First-principles data

adsorbate-free Ru(0001) surface, ordered monolayer of the carboxylic acid C12H25NO2 (R-COOH → RCOO* + ½ H2, R = 11-aminoundecyl), molecules packed at 4.54 per nm², 2 to a cell by rev-vdW-DF2 (remark: this kind of calculation missed its lab check) → monolayer thickness (top atom of the uncoated surface to top atom of the molecules, excluding H) 14.6 Å
bare GaN(10-10), ordered monolayer of the carboxylic acid C9H18O2 (R-COOH → RCOO* + H*, R = octyl, H* on a surface anion), 3.04 molecules per nm², 1 per cell by rev-vdW-DF2 (remark: this kind of calculation missed its lab check) → monolayer thickness (top atom of the uncoated surface to top atom of the molecules, excluding H) 8.1 Å
clean wurtzite ZnO(10-10) slab, ordered monolayer of the carboxylic acid C3H6O2 (R-COOH → RCOO* + H*, R = ethyl, H* on a surface anion), molecules packed at 3.98 per nm², 2 to a cell by rev-vdW-DF2 (remark: this kind of calculation missed its lab check) → monolayer thickness (top atom of the uncoated surface to top atom of the molecules, excluding H) 4.3 Å
adsorbate-free Rh(111) surface, ordered monolayer of the phosphonic acid C4H11O3P (R-PO(OH)2 → RPO3* + H2, R = butyl), molecules packed at 4.6 per nm², 2 to a cell by rev-vdW-DF2 (remark: this kind of calculation missed its lab check) → monolayer thickness (top atom of the uncoated surface to top atom of the molecules, excluding H) 7.1 Å